When monoclinic K3 Se6 U1 V2 (#12) is calculated with r2SCAN+rVV10, the effective mass of electrons is 5.50 mₑ.